Computed values

- GeBiSb₃S₇ in No. 156, under 2 GPa: r²SCAN+rVV10 calculated electronic band gap 0.4 eV